NbBa<sub>2</sub>ScO<sub>6</sub> in P4/mmm, biaxially strained by +1.6% in the (001) plane by DFT-LDA -> energy relative to the unstrained cell 7.686 meV/atom, mean in-plane stress, positive in tension 5.745 GPa
Ti3AlC2 in P63/mmc, -1.5% biaxial strain in the (0001) plane by PET-OMat-S (machine-learned potential) -> energy relative to the unstrained cell 6.996 meV/atom, mean in-plane stress, positive in tension -6.034 GPa
In<sub>2</sub>PSb in P-4m2, strained +3.6% in shear between [100] and [001] by DFT (PBEsol) -> energy relative to the unstrained cell 3.658 meV/atom, shear stress 1.102 GPa
GeSiO<sub>4</sub> in Cmmm, biaxially strained by +3% in the (001) plane by PET-OMAD-S+D3(BJ) (machine-learned potential) -> energy relative to the unstrained cell 19.84 meV/atom, mean in-plane stress, positive in tension 11.44 GPa
GaAlO3 in Cm, +2% uniaxial strain along [001] by DFT (PBEsol) -> energy relative to the unstrained cell 2.885 meV/atom, uniaxial stress, positive in tension 4.744 GPa
ZnP2O6 in Cc, +0.5% uniaxial strain along [010] by DFT (PBEsol) -> energy relative to the unstrained cell 0.008 meV/atom, uniaxial stress, positive in tension 0.342 GPa
BiIn<sub>7</sub>Au<sub>4</sub> in Amm2, biaxially strained by +2.4% in the (100) plane by RPBE (remark: doubtful) -> energy relative to the unstrained cell 6.067 meV/atom
alpha-GaLiO<sub>2</sub>, -1.5% uniaxial strain parallel to [0001] by PBE+D3(BJ) -> energy relative to the unstrained cell 1.295 meV/atom, uniaxial stress, positive in tension -3.097 GPa